First-principles data

compound, symmetry, theory, remark, energy of mixing from Fr3ScF6 and Cs3ScF6 in the I4/m structure [meV/atom]
tetragonal FrCs2ScF6, I4/m, DFT-PBEsol, doubtful: the cell and its end members may not have kept one structure, 7.279
tetragonal Fr2CsScF6, I4/m, DFT (r2SCAN), doubtful: the cell and its end members may not have kept one structure, -8.706